| Crystal | Space group | Functional | Mean E$_{vac}$ for a set of vacancies [eV] |
|---|---|---|---|
| Ti$_2$CuSi$_2$ | No. 12 | DFT-r2SCAN | 1.62 |
| L12 HfAl3 | Pm-3m | DFT-r2SCAN | 0.65 |
| Zr2Ru3Si4 | C2/c | DFT-r2SCAN | 1.25 |
| Zr$_3$GaC$_2$ | No. 194 | DFT-r2SCAN | 3.27 |